Q: What does r2SCAN+rVV10 give for C17H15N3S2 (space group P-1)?
A: The electron effective mass m* is 5.00 m_0.